Crystal  Symmetry  Case  Theory  Remark  Result  experimental value
Cd4SnSe2Te3  C2  -  r²SCAN  -  average volume per atom 26.8 Å^3/atom  -
Cs2AgNbSe4  C2/c  Sb on the Se site, site fraction 1/16  SCAN+rVV10  doubtful: it includes the strain energy of another functional's geometry  substitutional energy 2.53 eV  -
InAl5As5Sb  Pm  Se on the As site (site 2 of 5), site fraction 1/20  r²SCAN  -  calculated largest energy gap near the Fermi level 1.190 eV; calculated HOMO-LUMO energy gap ΔE_HL 0.000 eV  -
PdNi7  Fm-3m  neutral Ni-on-Pd antisite defect, 32-atom supercell, Ni-rich conditions  HSE  doubtful: it includes the strain energy of another functional's geometry  formation energy -1.33 eV  -
La8SnSb3Te4  R-3m  neutral Te vacancy (site 1 of 2), 32-atom cell, from the pure elements  GGA-PBEsol  -  formation energy 4.18 eV  -
HfSn3S2Se6  Pm  I on the S site (next to 1 Hf and 2 Sn), site fraction 1/4  rev-vdW-DF2  doubtful: it includes the strain energy of another functional's geometry  substitutional energy -0.35 eV  -
r-boron nitride  -  -  r2SCAN+rVV10  -  unit-cell parameter a 2.500 Å; length of lattice vector c 9.759 Å  a = 2.504, c = 10.01 Å (rhombohedral, hexagonal axes)
scandium digermanide  Cmcm  (001) face, 7.6 Å thick film  r²SCAN  -  near-Fermi-level density of states (DOS, window half-width ≈ 0.2 eV) 0.498 states/eV per atom  -
MgHg2Te3  Cc  -  PET-OMat-S+D3(BJ) (machine-learned potential)  without LO-TO splitting  highest optical phonon frequency at Γ 260 1/cm  -
Nb5In  P4/mmm  (101) face, 9.6 Å thick film  r2SCAN+SOC  -  calculated E_g 0.00 eV  -
MnPt8  I4/mmm  Co on the Pt site (next to 1 Mn and 11 Pt), site fraction 1/24  r2SCAN+rVV10  doubtful  total spin magnetic moment of the cell 18.02 Bohr magnetons  -
Au3Ag6In2  C2/m  -  PET-OMAD-S (machine-learned potential)  -  Hill-averaged shear modulus G_H 28.39 GPa; Young's modulus (Voigt–Reuss–Hill average) 78.46 GPa; ν (Hill average) 0.382; isotropic aggregate V_P 3.417 km/s; v_t (polycrystal) 1.495 km/s; Θ_D (elastic) 193.8 K  -
TaNb2WS8  Imm2  neutral Ta-on-Nb antisite defect, relative to the pure elements, supercell of 24 atoms  r2SCAN+D3(BJ)-ATM  doubtful: the cells may differ in a second way, such as a distortion that only some of them made, so their differences needn't come from the stated change  formation energy -0.08 eV  -
Au2InBi  P-6m2  -  optB88-vdW  -  near-Fermi-level density of states (DOS, window half-width ≈ 0.4 eV) 0.383 states/eV per atom  -
Fe7Co2  P-3m1  (10-10) face, 3.4 Å thick film  GGA-PBEsol  doubtful  near-Fermi-level density of states (DOS, window half-width ≈ 0.2 eV) 0.931 states/eV per atom; spin polarisation near the Fermi level -54.23 %  -
Cs2TlVSe4  I-42m  (100) surface, 8.4 Å film  vdW-DF2  doubtful: it includes the strain energy of another functional's geometry  E_surf 0.23 J/m^2  -
cubic Laves phase NbCr2  -  Ru on the Cr site, site fraction 1/16  r2SCAN+rVV10  -  near-Fermi-level density of states (DOS, window half-width ≈ 0.4 eV) 1.091 states/eV per atom  -
Y2Sc2CSb2  I4/mmm  neutral Sb-on-Y antisite defect, 35 atoms per supercell  GGA-PBEsol  -  near-Fermi-level density of states (DOS, window half-width ≈ 0.4 eV) 0.686 states/eV per atom  -
ZrTi2Te6  P-31m  Mo on the Ti site, site fraction 1/6  r2SCAN+rVV10  -  near-Fermi-level density of states (DOS, window half-width ≈ 0.4 eV) 0.486 states/eV per atom  -
MgSc3N  P1  As on the N site (site 2 of 2), site fraction 1/6  HSE  -  near-Fermi-level density of states (DOS, window half-width ≈ 0.4 eV) 0.608 states/eV per atom  -
Ti5Ni3  P4/mmm  -  GGA-PBEsol  -  average volume per atom 13.9 Å^3/atom  -
CdZn2S3  Cm  Al substituting for Cd (site 2 of 2), 1 in 6  r2SCAN+D3(BJ)-ATM  -  substitutional energy 0.44 eV  -
Ba3MnSb2O6  P-3m1  (10-10) face, 10.0 Å thick film  r²SCAN  -  E_surf 0.54 J/m^2  -
Ba2GaSn6  Fm-3m  Al on the Ga site, site fraction 1/4  HSE  -  near-Fermi-level density of states (DOS, window half-width ≈ 0.4 eV) 0.457 states/eV per atom  -